DFT results

The Ta_Hf-In_Hf complex in baddeleyite-type hafnium oxide (charge -1, spin 1/2, about C1 symmetry, nucleus: Hf with 7 O at 2.04 to 2.24 Å, 3.41 Å from the atom with the most spin) was studied in DD-PBE0 on HSE06 geometries (remark: hardly checked against measurements for such a metal; the isotropic part lacks core polarization), where its ¹⁷⁷Hf isotropic hyperfine parameter a_iso equals 23.8 MHz and its dipolar ¹⁷⁷Hf hyperfine coupling constant T (A∥ = a_iso + 2T) equals -0.48 MHz.